First-principles data

- mono-F-terminated Si(100)-(2×1) (one F bonded to each dimer atom), etch step F2(g) → F (on a further Si and a further Si) + F (on a further Si), with the surface's Si-Si parted (the first reaction of F2 near the Si-Si back bond of (*Si)SiF3; once the site has reacted with 2 F2; Ge in place of one of the site's Si neighbours), 1.18 nm² supercell: rev-vdW-DF2//r²SCAN+rVV10 (remark: r2SCAN+rVV10 missed its lab check on barriers; another bond may react more easily; the saddle may be that of another motion) E(TS) − E(adsorbed state) 0.06 eV, saddle-point energy relative to the separated reactants -0.04 eV, overall energy barrier (largest energy rise from any state to any later state) 0.06 eV
- α-cristobalite SiO2(101) slab terminated by 4.9 single Si–OH groups per nm² of surface, etch step (*O)2SiF2 + PF3(g) → (*O)SiF3 + *OPF2 (PF3 breaking the Si-O back bond; once the site has reacted with 1 HF), cell area 1.63 nm²: r²SCAN+rVV10 (remark: this method missed its lab check on barriers) E_act (adsorbed reactants → TS) 1.90 eV, saddle-point energy relative to the separated-reactant asymptote 1.59 eV, E_a,rev 1.30 eV, overall activation energy (maximum energy increase from any state to any subsequent state) 1.90 eV